{"formula": "bare copper(111) versus amorphous SiO2, OH coverage 4.1 nm⁻²", "case": "initial uptake of bis(1-dimethylamino-2-propoxo)copper with no inhibitor, at 10 Pa precursor", "xc": "transition-state theory on r2SCAN+rVV10 (no better than guessing on published processes)", "remark": "this method missed its lab check on sticking probabilities; first steps on ideal surfaces, not a film's selectivity; one patch of a glass that a learned potential made; the slab has a lower form; this approach missed its lab check on selectivity; uptake on Cu(111) may be too high", "log10 of the uptake rate on Cu(111) over that on SiO2 (150 °C)": 0.0, "log10 of the uptake rate on Cu(111) over that on SiO2 (250 °C)": 0.0, "log10 of the uptake rate on Cu(111) over that on SiO2 (350 °C)": 0.0}